According to r2SCAN meta-GGA, Al occupying Co sites at the coincidence-lattice interface of B20-structured CoSi(001) against N-terminated TiN(111) (most favorable segregation site, 1 solute per 1.15 nm², supercell with 6:15 surface cells, rotation angle 0°, in-plane strains in TiN of 1.5% and -2.4%) (remark: an idealized interface, with no sites tried inside the TiN; r2SCAN probably overstates its magnetism; may not be fully relaxed; the host has moments that may be an artifact; the interface was relaxed in a higher electronic state) has a smallest Al-N spacing around the Al solute of 1.89 Å, a smallest Al-Si spacing around the Al solute of 2.34 Å, a smallest Al-Co spacing around the Al solute of 2.50 Å, a Bader charge of solute Al of 2.42 e, an on-site moment of the Al solute by Hirshfeld population analysis of 0.00 μB and a V_Vor(Al solute) of 10.8 Å³.